Computed values

CaHOAt(010) slab (space group C2/m), film thickness 6.2 Å by HSE06 hybrid DFT -> calculated E_gap 4.1 eV
AgGa2AsSe2 (space group F222) by M06-SX -> calculated E_gap 1.0 eV
Fe3Co2Pt4Ni(110) slab (space group Pmm2), film thickness 6.4 Å by HSE06 hybrid DFT -> calculated E_gap 0.0 eV
scandium(III) selenide(001) slab (space group Fddd), film thickness 22.8 Å by DFT (PBEsol) -> calculated E_gap 0.6 eV [experiment: bulk Sc2Se3 (Fddd): band gap 2.13 eV]
MgLa2HfO6, (11-20)-oriented slab, thickness ≈ 11 Å, S substituted for the outermost O by HSE06 hybrid DFT -> calculated E_gap 4.2 eV
RuPdGa2 (space group P4/mmm), (110) surface, 4.3 Å film by r2SCAN+SOC -> calculated E_gap 0.0 eV
Hf2PdS6 (space group P-1) by PBE0 -> calculated E_gap 2.2 eV
Mg4Ag3Sn(11-20) slab (space group R-3m), film thickness 11.8 Å by HSE06 hybrid DFT -> calculated E_gap 0.0 eV
Pt3Cu2 (space group P4/m) by rev-vdW-DF2 -> calculated E_gap 0.0 eV
Ag5Al, (11-20)-oriented slab, ≈9-Å-thick layer, film plane {110} in the underlying cubic frame, outermost Ag exchanged for Pd by HISS -> calculated E_gap 0.0 eV
Mg2Zr2Zn(001) slab (space group I4/mmm), film thickness 10.3 Å by r2SCAN+D3(BJ) -> calculated E_gap 0.0 eV
Sc4Pd2NiZn(11-20) slab (space group R-3m), film thickness 4.6 Å by HSE06 hybrid DFT -> calculated E_gap 0.0 eV
MgAgCuIn (space group F-43m) by TM -> calculated E_gap 0.0 eV
trinickel aluminide (space group Pmmn) by DFT-LDA -> calculated E_gap 0.0 eV [experiment: Ni3Al (Cu3Au type, Pm-3m): band gap 0 eV (a metal, no gap)]
ordered BeSe0.5Te0.5(110) slab (space group I-42d), film thickness 7.6 Å by WC -> calculated E_gap 3.8 eV
BeH2 (space group I-42d), (110) surface, 8.3 Å film by DFT-LDA -> calculated E_gap 5.0 eV
TaNiSi(10-11) slab (space group R-3m), film thickness 13.2 Å by MS-PBEl -> calculated E_gap 0.0 eV
Ta2MoO6(001) slab (space group P42/mnm), film thickness 12.8 Å by HSE12s+SOC (remark: doubtful: the cell isn't fully relaxed) -> calculated E_gap 0.4 eV
Mn3Si4(001) slab (space group I4/mmm), film thickness 9.2 Å by r2SCAN meta-GGA -> calculated E_gap 0.0 eV
Sc5SbSe4(010) slab (space group Immm), film thickness 9.7 Å by BEEF-vdW -> calculated E_gap 0.0 eV
TiRu4Si2Ge (space group Pmmm) by HSEsol -> calculated E_gap 0.0 eV
CaZn2GaAl, (100) film, about 10 Å thick ({100} on the underlying tetragonal axes) by HSEsol -> calculated E_gap 0.0 eV
Ni2HfGe2 (space group I4/mmm) by HISS -> calculated E_gap 0.0 eV
Ba2MgF6 (space group I4/mmm) by TPSSh -> calculated E_gap 8.3 eV
Sn3As2S6(10-11) slab (space group P-3), film thickness 8.8 Å by HSE06 hybrid DFT -> calculated E_gap 1.8 eV
PtS (space group P42/m) by DFT (PBEsol) -> calculated E_gap 0.2 eV [experiment: PtS (tetragonal, B17, P42/mmc): band gap 0.64 eV (polycrystal, thermal gap, p-type)]
ordered AlP0.5As0.5 (space group P-1) by HSE06 hybrid DFT -> calculated E_gap 0.0 eV
LiCd2GaS4 (space group I-42m) by B1WC -> calculated E_gap 3.0 eV
Ir3Ni(110) slab (space group P4/mmm), film thickness 7.6 Å by HISS -> calculated E_gap 0.0 eV
YIr2P2, (100)-oriented slab, slab thickness of about 8 Å, indexed in the ordered cell, Ir atoms nearest the surface replaced with Co by HISS -> calculated E_gap 0.0 eV
SrSnS2(100) slab (space group Pmn21), film thickness 8.3 Å by HISS -> calculated E_gap 2.1 eV
Sr2Li2CuAgO4 (space group C2) by evGW0@PBEsol -> calculated E_gap 3.2 eV